| compound | space group | system | theory | result |
|---|---|---|---|---|
| rhombohedral Al5N2As2Sb | R3m | - | r2SCAN | crystal density 3.924 g cm⁻³; mean NN distance 2.148 Å; unit-cell edge length a 3.689 Å; length of lattice vector c 46.81 Å; average N-site bond length (4 nearest neighbors) 2.105 Å |
| tetragonal PdPtB2 | I-4m2 | under 4.5 GPa | PET-MAD-S 1.6 (machine-learned potential) | volume 13.3 A^3/atom |
| tetragonal Mg2CuInSe4 | I-42m | - | DSH | calculated minimum direct energy gap 2.564 eV |
| orthorhombic WRh | Pmma | under biaxial strain of +2.4% in the (010) plane, other dimensions fixed | HSE06 | lowest ω_opt(Γ) (< 0 if imaginary) 19.14 cm^-1 |